Computed values

Ti3Nb2Sb (P321) by r2SCAN → V/N 17.8 Å3/atom
Mn2SiO6 (No. 136) by r2SCAN+U → V/N 8.8 Å3/atom